First-principles data

At the r2SCAN level, an In atom (bonded to 5 O; to 6 O without the defect; 3.80 Å from the defect) at interstitial H (charge +1; as a hydroxyl; nearest metals Zn at 2.6 Å, Zn at 2.6 Å, In at 2.8 Å, In at 2.9 Å and Ga at 3.2 Å) in reduced-density amorphous InGaZnO₄ (ρ = 5.24 g cm⁻³) (remark: not checked against measurements; a learned potential made the glass; without the cell's charged background, about 0.2 eV higher per unit of positive charge; with the core hole its sign may differ) shows an initial-state In 1s core-level binding energy shift relative to the In average in the defect-free film of -0.24 eV and a defect-induced initial-state shift in the In 1s binding energy of the same atom of -0.06 eV.